Compound & Space group & System & Functional & Remark & Result \\
\hline
(001) Pd2S4U surface & I4_1/a, tetragonal & a half-occupied layer of Pd termination above 2 S, from the bulk band edges & r²SCAN & - & conduction band minimum below the vacuum level 5.5 eV \\
(201) CdNi2Pr2 surface & P4/mbm, tetragonal & Ni termination above Pr & r²SCAN & - & surface energy 1.0 J m⁻² \\
Ni3O16P4Sn & Pm, monoclinic & - & r²SCAN & - & cell volume per atom 11 Å^3/atom \\
Ca5Ag3 & I4/mcm & (001) surface, ending in half a plane of Ag over 2 Ca & r²SCAN & - & electron work function 3.1 eV \\
(110) NiO4Sb2 surface & P4_2/mbc, tetragonal & O termination above Sb and O & r2SCAN+U & - & occupied surface-state energy referenced to the valence band top 0.43 eV; isotropic part of the surface stress tensor (positive for tension) 0.7 N/m \\
Al0.378Ga0.622Sb & F-43m, cubic & substitutionally disordered alloy & r2SCAN+rVV10 & - & cell volume per atom 29 Å^3/atom \\
EuCuIn4 & Cmcm & (010) surface, ending in half a plane of In over In & r²SCAN & - & sphere-integrated magnetisation of the outermost europium atoms 6.93 Bohr magnetons \\
GaPdSc & Pnma, orthorhombic & neutral vacant Sc site, Sc-rich & r²SCAN & - & unrelaxed defect formation energy 3.23 eV; change in total magnetization 0.0 Bohr magnetons \\
Rh2CuGa & Fm-3m & (100) surface, ending in CuGa over 2 Rh & r²SCAN & - & electron work function 4.0 eV \\
Cu3Sn & Cmcm & (130) surface, ending in half a plane of Sn over 2 Cu, Cu, Cu and 2 Cu & r²SCAN & - & isotropic part of the surface stress tensor (positive for tension) 0.4 N/m \\
GeSc2Te4 & C2/m, monoclinic & As on the Ge site & HSE06 & - & (−/+) CTL above the VBM 0.62 eV; (−/+) CTL below the CBM 0.18 eV \\
berthierite (FeS4Sb2) & Pnma, orthorhombic & (001) face, S termination above S and Fe & r²SCAN & - & perpendicular relaxation of the outermost sulfur atoms away from the slab's central plane 0.06 angstrom \\
triclinic CaGe2O5 & - & neutral vacant O site, Wyckoff position 2i (0.26, 0.36, 0.58), O-rich limit & r²SCAN & - & E_form 3.8 eV \\
CsCdBr3 & P63/mmc & Ba on Cs's site, in the growth that favours it most & r2SCAN+rVV10 with HSE06 band edges & - & defect formation energy E^f for a mid-gap Fermi level 0.38 eV \\
(100) NTi4Zr surface & C2/c, monoclinic & a half-occupied layer of Zr termination above Ti & r²SCAN & - & perpendicular relaxation of the outermost zirconium atoms away from the slab's central plane -0.18 angstrom \\
Al4SiO8 & C2/m & O vacancy, site 4i at 0.36 0 0.54 & DD-RSH-CAM & further charges may be stable & (0/2+) CTL above the VBM 5.13 eV; (0/2+) CTL below the CBM 3.76 eV \\
o-HfO2 & Pca2_1, orthorhombic & complex of Al on the Hf site and Y on the Hf site & r²SCAN & the host may rearrange around Al_Hf–Y_Hf(+1); the host may rearrange around Al_Hf(+1) & binding energy of the complex (positive = bound) for Al_Hf^+ + Y_Hf^0 -> (Al_Hf–Y_Hf)^+ 0.92 eV \\
hollandite Cr4KO8 & - & - & r2SCAN+U & - & nearest-neighbour Cr–O distance 1.87 angstrom; nearest-neighbour K–O distance 2.89 angstrom \\
Sr2FeMoO6 & Fm-3m & (100) surface, ending in Sr2O2 over FeMoO4 and, on the other side, ending in FeMoO4 over Sr2O2 & r²SCAN & - & average surface energy of the two slab faces 1.21 J m⁻²; average isotropic surface stress (positive = tensile) 2.0 N/m \\
C8H13CdCl2N5O4 & P-1 & Cl vacancy, site 2i at 0.49 0.65 0.1 & DD-RSH-CAM & - & (−/+) CTL above the VBM 4.10 eV; (−/+) CTL below the CBM 2.20 eV \\
Ti2VAl3 & Cmmm & (110) surface, ending in V over Al & r²SCAN & - & electron work function 3.7 eV \\
cubic O3Y2 & - & complex of Ca on the Y site and N on the O site & HSE06 & the host may rearrange around Ca_Y–N_O(+5); Ca_Y–N_O(+5) may not be converged & metastable (4+/5+) CTL above the VBM 0.33 eV; metastable (4+/5+) CTL below the CBM 5.33 eV \\
Sr2RhTaO6 & I4/m & Rh on Sr's site, in the growth that favours it most & r2SCAN with HSE06 band edges & - & defect formation energy E^f for a mid-gap Fermi level 2.41 eV \\
(10-11) GaPtSc4Zn2 surface & R-3m, rhombohedral & Sc termination above Zn, Sc and Pt and, on the other side, Ga termination above Sc & r²SCAN & - & average surface energy of the two slab faces 1.57 J m⁻²; average isotropic surface stress (positive = tensile) 1.1 N/m \\
Mg2TeSe & I-42d & Al on Mg's site, in the growth that favours it most & r2SCAN+rVV10 with HSE06 band edges & further charges may be stable & formation energy in the +1 charge state with the Fermi level at the valence band maximum -1.60 eV; formation energy in the -1 charge state with the Fermi level at the valence band maximum 4.35 eV \\
Cd2SnGeP4 & I-4 & In on Cd's site, site 2a at 0 0 0, in the growth that favours it most & r2SCAN with HSE06 band edges & further charges may be stable & formation energy in the +1 charge state with the Fermi level at the valence band maximum -0.71 eV; formation energy in the 0 charge state with the Fermi level at the valence band maximum 0.68 eV \\
(10-1) Ca2N3V surface & C2/c, monoclinic & CaV termination above CaN2 & r²SCAN & - & perpendicular relaxation of the outermost calcium atoms away from the slab's central plane -0.59 angstrom; perpendicular relaxation of the outermost vanadium atoms away from the slab's central plane -0.06 angstrom \\
zircon-type AsO4Y & I4_1/amd, tetragonal & N on the O site & r2SCAN with HSE06 band edges & - & (0/+) CTL above the VBM 1.44 eV; (0/+) CTL below the CBM 4.67 eV; (−/0) CTL above the VBM 2.97 eV; (−/0) CTL below the CBM 3.14 eV \\
F8SrY2 & C2/m, monoclinic & neutral vacant F site, Wyckoff 8j, x = 0.19, y = 0.14, z = 0.57, fluorine-rich growth & r²SCAN & - & unrelaxed defect formation energy 6.90 eV; change in total magnetization 1 Bohr magnetons \\
BaSrCa2S4 & Imma & (110) surface, ending in BaSrCa2S4 over BaSrCa2S4 & r2SCAN+rVV10 & - & surface energy 0.5 J m⁻² \\
GaAl3N4 & Pmn21 & Si on Al's site, site 2a at 0 0.83 0.5, in the growth that favours it most & r2SCAN with HSE06 band edges & - & formation energy in the +1 charge state with the Fermi level at the valence band maximum -2.72 eV; formation energy in the 0 charge state with the Fermi level at the valence band maximum 2.19 eV; formation energy in the -1 charge state with the Fermi level at the valence band maximum 7.92 eV \\
BeCN2 & I-4m2, tetragonal & Fe on the Be site & r2SCAN with HSE06 band edges & further charges may be stable & (3−/2−) CTL above the VBM 4.83 eV; (3−/2−) CTL below the CBM 0.18 eV \\